Simulation summary

[r2SCAN+D3(BJ)] Pt3PdSe8 [R-3m], sheet, 1 layer: ionization potential = 5.87 eV
[vdW-DF2] TaFeB [#189], (10-10) slab, film thickness 20.5 Å (remark: doubtful: it includes the strain energy of another functional's geometry): surface formation energy = 3.02 J m-2
[DFT-r2SCAN] ilmenite CdSnO₃ [#148], C on the O site, 1 out of 24: calculated widest band gap in the vicinity of the Fermi level = 0.789 eV, calculated occupied-unoccupied gap = 0.789 eV [lab value: undoped CdSnO3 (ilmenite, R-3): band gap = 3.07 eV]
[PBEsol+DMFT] CuGeO₃ [#12], ultrathin sheet, 2L (remark: not the ground state): maximum PM-phase persistent d-shell moment = 0.871 μ_B, max. instantaneous d moment = 0.948 μ_B
[DFT-PBEsol] SrLaPt₂P₂ [#194], neutral P-on-Pt antisite defect, 36-atom simulation cell: density of states within about 0.4 eV of the Fermi energy = 0.357 states/eV per atom
[DFT-PBEsol] HfTi₂VO₈ [#8], neutral O monovacancy (site 3 of 8), 36-atom simulation cell: calculated occupied-unoccupied gap = 0.016 eV
[SCAN+rVV10] ZrIrAs [#189] (remark: doubtful: it includes the strain energy of another functional's geometry): E_f = -0.99 eV per atom
[DFT-PBEsol] TaVSi [P-62m], neutral H interstitial, 27-atom cell: density of states within about 0.4 eV of the Fermi energy = 0.894 states/eV per atom, spin polarization around the Fermi energy = -1.00 %, net spin magnetic moment per cell = 0.852 μ_B, maximum local spin moment = 0.112 μ_B
[DFT-r2SCAN] Ba₂AuSi [#160], (11-20) slab, film thickness 8.9 Å: calculated band gap = 0.00 eV
[DFT-r2SCAN] LaY5As6 [C2/m]: density of states within about 0.4 eV of the Fermi energy = 0.084 states/eV per atom
[DFT-r2SCAN] Cs₂OsO₂F₄ [#12], neutral O monovacancy, 36-site supercell, all Δμ = 0 relative to the elemental phases: energy of formation = 3.32 eV
[DFT-r2SCAN] L12 TaIr₃ [#221], W on the Ta site, 1 out of 8: density of states within about 0.4 eV of the Fermi energy = 0.339 states/eV per atom
[r2SCAN+D4] Rb2Sr4Bi2O9F [P1], close pair (remark: doubtful: the cells may differ in a second way, such as a distortion that only some of them made, so their differences needn't come from the stated change): energy change ΔE on forming the pair from isolated defects = -2.060 eV
[DFT-HSE06] InBr2 [Pnna], (001) surface, 5.2 Å film: calculated min. direct gap = 3.942 eV
[DFT-HSE06] K₄MgCdSn₂ [#187], Ba on the K site (next to 4 K, 3 Mg and 4 Sn), 1 out of 16 (remark: doubtful): energy of substitution = -0.37 eV
[DFT-r2SCAN] chalcopyrite CuGaS₂, Re on the Ga site, 1 out of 8 (remark: doubtful: two programs disagree under PBEsol): avg. dopant–NN distance (4 neighbors) = 2.276 angstrom, lattice volume change on a per-atom basis = -0.057 %
[rVV10] HfZr₂S₃Se₃ [#146], ultrathin sheet, 1 ML: E_f = -1.41 eV per atom
[PET-OMat-S (machine-learned potential)] MgAg₃ZnGa [#11]: volume per atom = 17.7 Å³ per atom
[DFT-r2SCAN] Sc₃Hf₂N₄ [#12], F on the N site (next to 3 Hf and 3 Sc), 1 out of 12: cell length a = 10.66 angstrom, lattice parameter b = 3.218 angstrom, cell parameter along the c axis = 7.861 angstrom, avg. dopant–NN distance (6 neighbors) = 2.372 angstrom, lattice volume change on a per-atom basis = 0.567 %
[DFT-r2SCAN] Cs2Tl3Br5 [C2/m], Zn substituting for Tl (6-fold site), 1 in 9: net spin magnetic moment per cell = 1 μ_B, maximum local spin moment = 0.139 μ_B
[DFT-HSE06] CoPS [#31]: calculated min. direct gap = 1.899 eV
[PET-OMat-S (machine-learned potential)] Ni₃Cu₄ [#12], (100) slab, film thickness 12.3 Å: surface formation energy = 1.92 J m-2
[DFT-PBEsol] Co₃Si [#59]: total magnetic moment per atom = 0.70 μ_B/atom
[DFT-HSE06] SrMgPd [#62], (100) slab, film thickness 11.3 Å (remark: doubtful: it includes the strain energy of another functional's geometry): surface formation energy = 0.82 J m-2